Simulation summary

[G0W0@ωB97X-D3(BJ)//ωB97X-D3(BJ)] gaseous SiMe3(OMe), name: methoxytrimethylsilane (remark: not checked against measurements): binding energy of occupied level 11 (counted from the highest, with levels of like energy grouped) = 22.1 eV, binding energy of occupied level 12 (counted from the highest, with levels of like energy grouped) = 22.2 eV, binding energy of occupied level 13 (counted from the highest, with levels of like energy grouped) = 23.1 eV, binding energy of occupied level 14 (counted from the highest, with levels of like energy grouped) = 30.9 eV
[G0W0@ωB97X-D3(BJ)//ωB97X-D3(BJ)] gaseous pyridazine (remark: not checked against measurements): binding energy of occupied level 11 (counted from the highest, with levels of like energy grouped) = 21.5 eV, binding energy of occupied level 12 (counted from the highest, with levels of like energy grouped) = 21.5 eV, binding energy of occupied level 13 (counted from the highest, with levels of like energy grouped) = 26.0 eV, binding energy of occupied level 14 (counted from the highest, with levels of like energy grouped) = 26.1 eV, binding energy of occupied level 15 (counted from the highest, with levels of like energy grouped) = 31.1 eV